First-principles data

Al3Ir (P63/mmc), free-standing 0.82 nm diameter [0001] nanowire, 27 atoms per repeat, as Al20Ir7 by DFT-r2SCAN → bond deficit of the ideal cut normalised to the bulk bond count (r_cut = 3.06 Å) 31 %, ratio of undercoordinated to total atoms Nuc/N_tot for the ideal bulk truncation 81 %